Computed values

Calculations on the (11-20) surface of SnGeSeTe (R3m) (8.5 Å film) with optB88-vdW yield a theoretical minimum vertical band gap of 0.861 eV.

Calculations on a cubic ZnS(110) slab (3.8 Å film) with WC yield a theoretical minimum vertical band gap of 2.861 eV. As measured, bulk ZnS (β, F-43m) has a band gap of 3.6 eV (0 K).

With DFT (PBEsol), we obtain for the (100) surface of InGaTe5 (I-4) (4.0 Å film) (remark: doubtful: the gap is so narrow that the bands may be crossed or inverted) a theoretical minimum vertical band gap of 0.230 eV.

With HSE06@PBE, we obtain for a LuOF(0001) slab (#166) (12.4 Å film) a theoretical minimum vertical band gap of 6.549 eV.